First-principles data

Si(111), with one Cl on each top Si atom, then modified (Cl replaced by F: 0.9 per nm²), recoil ejection of SiF from the surface, kick along the outward normal to the group SiF as a whole, which has 3 Si-Si bonds to the surface and whose Si lies 2.07 Å below the highest atom, 1.15 nm² cell at 0 K, one trajectory after a recoil of 7.732 eV
functional: r2SCAN molecular dynamics
rise of the SiF (at 9.38 fs): 0.52 Å
rise of the SiF (at 19.89 fs): 1.03 Å
rise of the SiF (at 33.26 fs): 1.54 Å
rise of the SiF (at 49.62 fs): 2.03 Å
rise of the SiF (at 67.88 fs): 2.52 Å
rise of the SiF (at 90.71 fs): 3.06 Å